Simulation summary

Calculations on I41/amd ScVO4(101) on P-4m2 AlInAs2(112) [zincblende (110)] with r2SCAN+rVV10 with HSE06 band edges yield a valence band offset ΔE<sub>v</sub> (positive if lower in AlInAs<sub>2</sub>) of -3.44 eV and a conduction band offset ΔE<sub>c</sub> (positive if lower in AlInAs<sub>2</sub>) of -0.700 eV.

With r2SCAN+rVV10, we obtain for I4/mcm Zr2Ni(110) on F-43m InSb(111)A a closest atomic contact across the interface of 2.85 Å and a potential step due to the interface dipole of -0.527 eV.

Calculations on a TaSi gate electrode on a-HfO<sub>2</sub> with r2SCAN (remark: a learned potential made the glass; this method failed a lab check: effective work function on HfO₂) yield an effective work function of 4.00 eV.

Calculations on orthorhombic Ir<sub>3</sub>Si<sub>4</sub>(100) on trigonal Zr<sub>5</sub>Te<sub>6</sub>(10-10) with r2SCAN+rVV10 yield a work of separation of 1.93 J/m², a closest atomic contact across the interface of 2.47 Å and a contact potential of 0.539 eV.

Calculations on 1L-MoSe<sub>2</sub> in contact with Mo(100) with r2SCAN+rVV10 (remark: the sheet didn't stay whole) yield an unrelaxed work of separation W<sub>sep</sub> of 2.24 J/m², a work function Φ of the contact of 3.92 eV and a ΔE<sub>vac</sub> on adding the sheet of 0.603 eV.

Calculations on monoclinic Pb<sub>2</sub>O<sub>3</sub>(100) on cubic Ge(110) with r2SCAN+rVV10 yield a work of separation of 1.52 J/m², a closest atomic contact across the interface of 1.77 Å and a potential step due to the interface dipole of 0.106 eV.

With r2SCAN+rVV10 with HSE06 band edges, we obtain for cubic TiCoSb(110) on TiO<sub>2</sub>(110) [P4<sub>2</sub>/mnm] a valence band offset ΔE<sub>v</sub> (positive if lower in TiO<sub>2</sub>) of 2.29 eV and a conduction band offset ΔE<sub>c</sub> (positive if lower in TiO<sub>2</sub>) of 0.314 eV.

Calculations on rhombohedral Sr<sub>2</sub>NBr(0001) on InSe(0001) [P6<sub>3</sub>/mmc] with r2SCAN+rVV10 with HSE06 band edges yield a valence band offset ΔE<sub>v</sub> (positive if lower in InSe) of -0.157 eV and a conduction band offset ΔE<sub>c</sub> (positive if lower in InSe) of 1.60 eV.

Calculations on a Zr/InP(100) stack with r2SCAN yield an interfacial energy of -2.11 J/m².

With r2SCAN+rVV10, we obtain for rhombohedral LiPb(10-11) on monoclinic LaVO<sub>4</sub>(001) (remark: this method failed a lab check: work of separation) a work of separation of 1.02 J/m².

With r2SCAN+rVV10, we obtain for P-3m1 HfS2(0001) on I-42d CuGaS2(101) a work of separation of 0.263 J/m², a closest atomic contact across the interface of 2.29 Å and a potential step due to the interface dipole of -0.0696 eV.

With r2SCAN+rVV10, we obtain for Pnma PdSi(011) on Pnnm NiSb2(010) a work of separation of 1.53 J/m², a closest atomic contact across the interface of 2.18 Å and a contact potential of 0.143 eV.